DFT results

formula  system  theory  remark  result
AlH(CH3) adsorbed on Al-terminated γ-TiAl(110) precovered with 7.3 I per nm²  1.37 nm² cell  rev-vdW-DF2  the surface itself rearranges; an adsorbed state may be short-lived; the layer has a lower arrangement that the search missed; the search may have missed a lower arrangement of the layer; may include a further rebuilding of the surface  net QTAIM charge on the adsorbate 0.66 e; Δφ on adsorption -0.34 eV; highest harmonic wavenumber of the adsorbate 3026 1/cm
adsorption of Si2H6 on fluorinated anatase TiO2(101) bearing 5.2 terminal and 5.2 bridging F per nm²  coverage 0.86 per nm², intact  r2SCAN+rVV10  at best metastable, as a reacted form is lower in r2SCAN+rVV10; some Bader basins are ill defined  net atoms-in-molecules (Bader) charge on the adsorbate 0.04 e
Hf(NMe2)4 adsorbed on bare tetragonal SrTiO3(001), SrO-ended  coverage 0.83 per nm², intact  r2SCAN+rVV10  the real surface's reconstruction is left out  net atoms-in-molecules (Bader) charge on the adsorbate -0.30 e; vacuum level shift ΔE_vac due to adsorption 0.98 eV
WCl5 on hydroxylated β-Ga2O3(010) with 5.8 nm⁻² terminal and 5.8 nm⁻² bridging OH  coverage 0.73 per nm², intact  r2SCAN+rVV10  a bond of the surface opens  net atoms-in-molecules (Bader) charge on the adsorbate -0.46 e; vacuum level shift ΔE_vac due to adsorption 0.85 eV; unsigned net spin moment of the adsorbate by Hirshfeld population analysis 1.03 μB
Ru(EtCp)2 adsorbed on fluorinated monoclinic HfO2(001), with 7.6 bridging F per nm²  coverage 0.95 per nm², intact  r2SCAN+rVV10  one of several forms of this termination; the surface is metastable, as it has a lower form  net atoms-in-molecules (Bader) charge on the adsorbate 0.08 e; vacuum level shift ΔE_vac due to adsorption -0.69 eV
Rh(cyclo[CCHCHCHCH])(CH2CHCHCH2)/Rh(100)  -  rev-vdW-DF2  an adsorbate's ring lies on the surface, and has nearly left its metal  net QTAIM charge on the adsorbate -0.29 e; work function change upon adsorption at one adsorbate per 1.82 nm² -0.72 eV; highest harmonic wavenumber of the adsorbate 3113 1/cm
Ta(NH3)Cp(CO)4 adsorbed on N-terminated ε-TaN(10-11)  -  rev-vdW-DF2  -  net QTAIM charge on the adsorbate -3.12 e; work function change upon adsorption at one adsorbate per 1.96 nm² 0.24 eV; highest harmonic wavenumber of the adsorbate 3450 1/cm
SiH4* on Si-terminated tetragonal WSi2(112) with W* preadsorbed at 18.5 nm⁻²  1.24 nm² cell  rev-vdW-DF2  an adsorbed state may be short-lived; it may split as it lands; the layer is metastable  net QTAIM charge on the adsorbate -0.59 e; Δφ on adsorption 0.14 eV; highest harmonic wavenumber of the adsorbate 2118 1/cm
Si2Cl6 adsorbed on the clean Cu(100) surface  coverage 0.99 per nm², intact  r2SCAN+rVV10  at best metastable, as a reacted form is lower in r2SCAN+rVV10  net atoms-in-molecules (Bader) charge on the adsorbate -0.08 e; ΔΦ -0.59 eV
HCl* on Mo3Si(110) (Si-terminated) with 11.8 N per nm² pre-adsorbed  1.35 nm² cell  rev-vdW-DF2  the surface itself rearranges; the layer rearranges into a lower form than its reference; an adsorbed state may be short-lived; may include a further rebuilding of the surface  net QTAIM charge on the adsorbate -0.06 e; Δφ on adsorption 0.22 eV; highest harmonic wavenumber of the adsorbate 2493 1/cm
N2 adsorbed on the clean Ta(110) surface  coverage 0.81 per nm², intact  r2SCAN+rVV10  -  net atoms-in-molecules (Bader) charge on the adsorbate -1.86 e; ΔΦ -0.08 eV
BH2 adsorbed on Mo(321) with an B precoverage of 16.2 nm⁻²  1.11 nm² cell  rev-vdW-DF2  the search may have missed a lower arrangement of the layer  net QTAIM charge on the adsorbate -0.52 e; Δφ on adsorption 0.00 eV; highest harmonic wavenumber of the adsorbate 2498 1/cm